formula	method	remark	static dielectric constant
amorphous Ge39Te61	r²SCAN	a learned potential made the glass	34.0